First-principles data

Within DFT (PBEsol), Ir_4 on O-terminated TiN(111), O filling every site of the next N layer (lowest-lying isomer found, unreacted with the support) (remark: the same calculation in r2SCAN+rVV10 missed its lab check; an idealized termination) is found to have an excess energy per atom relative to the bulk metal of 3.52 eV and a binding energy per atom relative to free atoms (positive = bound) of 4.85 eV. Within DFT (PBEsol), Ta_6/CH3–Si(111) (one CH3 on each top-layer Si atom) (lowest-lying isomer found, unreacted with the support) (remark: the same calculation in r2SCAN+rVV10 missed its lab check) is found to have an excess energy per atom relative to the bulk metal of 3.27 eV and a binding energy per atom relative to free atoms (positive = bound) of 5.67 eV. Pd_2 on α-Al2O3(0001) with 15.3 μ-OH per nm² (hydroxylated surface) (lowest-lying isomer found, unreacted with the support) was studied in r2SCAN+rVV10 (remark: this method missed its lab check; this method wrongly makes the bulk metal magnetic), where its excess energy per atom relative to the bulk metal equals 2.90 eV. Within r2SCAN+rVV10, Ag_5 cluster on the bare buckled-dimer Ge(100) surface in its p(2×2) cell (lowest-lying isomer found, unreacted with the support) (remark: this method missed its lab check) is found to have an excess energy per atom relative to the bulk metal of 0.47 eV, a binding energy per atom relative to free atoms (positive = bound) of 2.71 eV and a splitting energy into 3-atom + 2-atom adsorbed clusters of 0.65 eV. Co_4 on Ru(0001)-(2×2)-O (0.25 ML, hcp sites) (lowest-lying isomer found, unreacted with the support) was studied in r2SCAN+rVV10 (remark: this method missed its lab check; a larger cell may hold a lower, longer shape; rests on an intact structure that is metastable against reacting with the surface; the slab's magnetism may be an artefact; the reference is hcp Co, though this method puts fcc lower), where its excess energy per atom relative to the bulk metal equals 0.89 eV. Ir3 cluster on freestanding monolayer MoS2 with one in 16 top S atoms missing (lowest-lying isomer found, unreacted with the support) was studied in DFT (PBEsol) (remark: the same calculation in r2SCAN+rVV10 missed its lab check), where its excess energy per atom relative to the bulk metal equals 2.13 eV and its binding energy per atom relative to free atoms (positive = bound) equals 6.25 eV. Within r2SCAN+rVV10, Cu_5 adsorbed on Si0.5Ge0.5(100)-(2×1) with two H atoms per surface dimer, one at each end (lowest-lying isomer found, unreacted with the support) (remark: this method missed its lab check; rests on an intact structure that is metastable against reacting with the surface) is found to have an excess energy per atom relative to the bulk metal of 1.32 eV, a binding energy per atom relative to free atoms (positive = bound) of 2.82 eV and a splitting energy into 3-atom + 2-atom adsorbed clusters of 1.10 eV. the Ru_3 cluster on α-cristobalite SiO2(101) (4.9 NH2/nm²) (lowest-lying isomer found, unreacted with the support) was studied in rev-vdW-DF2 (remark: the same calculation in r2SCAN+rVV10 missed its lab check; may include a change of the surface itself; rests on an intact structure that is metastable against reacting with the surface; a cluster changed between flat and heaped in this method; the surface is metastable, as it has a lower form), where its excess energy per atom relative to the bulk metal equals 3.88 eV and its binding energy per atom relative to free atoms (positive = bound) equals 3.28 eV. Within rev-vdW-DF2, a 4-atom Ru cluster on β-Si3N4(10-10) with 4.5 NH2 and 4.5 NH per nm² (lowest form found, unreacted with the surface) (remark: the same calculation in r2SCAN+rVV10 missed its lab check; may include a change of the surface itself) is found to have an excess energy per atom relative to the bulk metal of 3.04 eV, a binding energy per atom relative to free atoms (positive = bound) of 4.12 eV and a splitting energy into 2-atom + 2-atom adsorbed clusters of 4.37 eV. Within RPBE, Pd cluster with 6 atoms on Co(0001) (lowest-lying isomer found, unreacted with the support) (remark: the same calculation in r2SCAN+rVV10 missed its lab check; a larger cell may hold a lower, longer shape; this method wrongly makes the bulk metal magnetic) is found to have an excess energy per atom relative to the bulk metal of -0.03 eV. Within DFT (PBEsol), molybdenum cluster (n = 4) on a bare RuO2(110) substrate (lowest-lying isomer found, unreacted with the support) (remark: the same calculation in r2SCAN+rVV10 missed its lab check; rests on an intact structure that is metastable against reacting with the surface; the slab's magnetism may be an artefact; the flat form isn't level) is found to have an excess energy per atom relative to the bulk metal of 0.91 eV and a binding energy per atom relative to free atoms (positive = bound) of 6.21 eV. W_5 cluster on 1L-WSe2 (lowest-lying isomer found, unreacted with the support) was studied in r2SCAN+rVV10 (remark: this method missed its lab check), where its excess energy per atom relative to the bulk metal equals 3.86 eV and its binding energy per atom relative to free atoms (positive = bound) equals 4.49 eV.